Computed values

SiO2 (P6222) / PBE+D3 (remark: doubtful: it includes the strain energy of another functional's geometry) / energy relative to the P3221 structure: 28.75 meV/atom
selenium (Se) (#12) / DFT-LDA (remark: doubtful: it includes the strain energy of another functional's geometry) / energy relative to the P3221 structure: 73.79 meV/atom